First-principles data

Within vdW-DF2, dimethylamine (DMA) on clean W(110) (coverage 0.88 per nm², intact) is found to have a shortest bond from adsorbate N to surface W of 2.44 Å.